DFT results

Substitutional silicon on the cadmium site (Si_{Cd}) in chalcopyrite CdGeP2 (space group I-42d) (1 out of 10) was studied in r2SCAN+D3(BJ), where its substitutional energy equals 2.1 eV.

Within r2SCAN+D3(BJ), an ultrathin sheet of Sb2AsS2 (space group C2/m) (3L) is found to have an ionization energy of 4.5 eV.

The neutral aluminum self-interstitial (Al_{i}) in Al2ZnSe4 (space group P-42m) (relative to the pure elements, supercell of 56 atoms) was studied in r2SCAN+D4 (remark: doubtful: it includes the strain energy of another functional's geometry), where its defect formation energy equals 3.4 eV.

A (11-20) film of SrGeF (about 8 Å thick (on the ordered crystal's own axes)) was studied in HSEsol, where its CBM depth below vacuum equals 2.8 eV.

Within DFT (PBEsol), the (010) surface of Pd2Ni3GeSi3 (space group Amm2) (10.7 Å film) is found to have a γ_surf of 1.7 J/m2.

A neutral N vacancy (site 2 of 3) in BaZrWN4 (space group P21/m) (28-atom cell) was studied in DFT (PBEsol) (remark: doubtful: the moment doesn't fit the electron count, so bands are partly filled on this k-mesh), where its total magnetization of the cell equals 0.809 μ_B and its maximum spin magnetic moment on a single atom equals 0.076 μ_B.

Within vdW-DF2, CsTiO6I (space group P312) (remark: doubtful: it includes the strain energy of another functional's geometry) is found to have an enthalpy of formation of -1.7 eV/atom.

Within DFT (r2SCAN), CuRh3(11-20) (space group R-3m) (4.0 Å thick layer) is found to have an average nearest-neighbor distance of 2.493 Å, a film thickness (nucleus to nucleus) of 2.462 Å and a minimum nearest-neighbour distance of 2.455 Å.

Within DFT (r2SCAN), Al2Ta2Hf (space group P4/mbm) is found to have an average volume per atom of 18 Å³ per atom.

Within DFT (PBEsol), AlCuIrHf (space group F-43m) is found to have an elastic modulus C44 of 61.84 GPa, a ν (Hill average) of 0.398, a polycrystalline longitudinal elastic wave velocity vl of 4.369 km/s, a speed of sound (shear waves, polycrystal) of 1.796 km/s and a θD from elastic constants of 244.8 K.

Within DFT (PBEsol), TiLu2O5(001) (space group Cmcm) (5.1 Å thick layer) is found to have an ionization energy of 4.3 eV.

Measurements on SmKS2 (R-3m) find a = 4.107, c = 21.76 Å (α-NaFeO2 type, X-ray diffraction). SmKS2 (space group R-3m) was studied in DFT (PBEsol), where its a-axis lattice constant equals 4.108 Å and its lattice parameter c equals 21.57 Å.

Within AM05, substitutional cobalt on the vanadium site (Co_{V}) in D022 Al3V (1 out of 9) (remark: doubtful: it includes the strain energy of another functional's geometry) is found to have a substitutional energy of 0.7 eV.

Within DFT (PBEsol), BeTl2SiTe4 (space group I-42m) is found to have a calculated VBM–CBM gap of 0.2 eV.

In experiments on undoped TiO2 (anatase, I41/amd), the band gap is 3.2 eV (bulk). Substitutional hydrogen on the oxygen site (H_{O}) in anatase TiO2 (12.5% H substitution) was studied in hybrid DFT (HSE06), where its calculated widest band gap in the vicinity of the Fermi level equals 2.957 eV, its calculated highest occupied to lowest unoccupied eigenvalue gap equals 0.000 eV, its total magnetization of the cell equals 0.999 μ_B and its maximum spin magnetic moment on a single atom equals 0.387 μ_B.

Within DFT (PBEsol), ordered Cd0.25Zn0.75Te(11-20) (space group R3m) (8.7 Å thick layer) is found to have an ionization energy of 5.2 eV.

Within rMS-RPBEl, a neutral Al-on-Nb antisite in Nb6MnAl (space group Pm-3) (32-atom cell) is found to have a DOS within ~0.4 eV of EF of 0.828 states/eV per atom, a spin polarization around the Fermi energy of -4.70 % and a total magnetization of the cell of 3.122 μ_B.

Within r2SCAN+D3(BJ), a neutral antimony antisite on the bismuth site (Sb_{Bi}) in Bi2Pd6Sr3Sb (space group P-3m1) (36 atoms per supercell) is found to have a DOS within ~0.4 eV of EF of 0.323 states/eV per atom.

ordered Cd0.5Zn0.5O(010) (space group Pna21) (10.3 Å thick layer) was studied in DFT (LDA), where its ionization energy equals 6.1 eV.

Substitutional vanadium on the tungsten site in WBaO4 (space group C2/c) (1 out of 4) was studied in DFT (PBEsol) (remark: doubtful: it relaxed to a cell whose proportions differ from the given one's by over 8%), where its substitutional energy equals 1.7 eV.

Cd substituting for In (site 1 of 3) in In3Ga2P5 (space group Cm) (1 in 9) was studied in PBEsol+D3(BJ) (remark: doubtful: it includes the strain energy of another functional's geometry), where its substitutional energy equals 1.0 eV.

Within BEEF-vdW, a neutral B interstitial in MnFe5Co2 (space group I4/mmm) (32-atom cell, from the pure elements) (remark: doubtful: it includes the strain energy of another functional's geometry) is found to have a defect formation energy of 1.0 eV.

Within r2SCAN+D3(BJ), an ultrathin sheet of ScTe3 (space group Cmcm) (1 layer thick) (remark: doubtful) is found to have a cleavage energy Ecl of 0.4 J/m2.

Substitutional antimony on the tellurium site (Sb_{Te}) in a sheet of ordered MoS0.5SeTe0.5 (12.5% Sb substitution) was studied in DFT (r2SCAN), where its total magnetization of the cell equals 1 μ_B and its maximum spin magnetic moment on a single atom equals 0.260 μ_B.

Within DFT (PBEsol), the (100) surface of YNi2SiP (space group I4mm) (5.8 Å film) is found to have a work function of 4.2 eV.

Within DFT (PBEsol), Al2Co5Ti3(101) (space group P4/mmm) (11.4 Å thick layer) is found to have a γ_surf of 2.8 J/m2.

Within r2SCAN+D3(BJ), a neutral missing selenium atom (V_{Se}) (4-fold site) in a sheet of ScSe2 (36 atoms per supercell) is found to have an ionization energy of 6.2 eV.

A neutral missing vanadium atom (Va_{V}) (site 2 of 2) in ordered VTa0.5Nb0.5O4 (space group Cmm2) (24 atoms per supercell) was studied in DFT (r2SCAN), where its average nearest-neighbor outward relaxation at the defect site equals 0.178 Å and its largest displacement of a host atom equals 0.265 Å.

Within PET-OMAD-S (machine-learned potential), a neutral missing tellurium atom (V_{Te}) (next to 3 Mo) in MoSnTe4 (space group P-6m2) (relative to the pure elements, supercell of 24 atoms) (remark: doubtful: it includes the strain energy of another functional's geometry) is found to have a defect formation energy of 3.1 eV.

Within DFT (r2SCAN), Pd2Au5W (space group Fmmm) is found to have an a-axis lattice constant of 6.022 Å, a unit cell dimension b of 8.000 Å, a lattice parameter c of 11.05 Å, a mass density of 17.23 g/cm³, an average nearest-neighbor distance of 2.720 Å and a mean bond length at the Pd site for 12-fold coordination of 2.873 Å.

Within hybrid DFT (HSE06), substitutional cesium on the barium site (Cs_{Ba}) (12-fold site) in Nb2SrBa3O9 (space group P-3m1) (1 out of 9) (remark: doubtful: the k-mesh, or the interpolation on it, may be too coarse) is found to have a calculated highest occupied to lowest unoccupied eigenvalue gap of 0.025 eV.

Within hybrid DFT (HSE06), a neutral lanthanum antisite on the ruthenium site (La_{Ru}) in double perovskite RuLa2LiO6 (40 atoms per supercell) (remark: not the ground state) is found to have a calculated widest band gap in the vicinity of the Fermi level of 1.544 eV, a calculated highest occupied to lowest unoccupied eigenvalue gap of 0.220 eV, a total magnetization of the cell of 7 μ_B and a maximum spin magnetic moment on a single atom of 1.771 μ_B.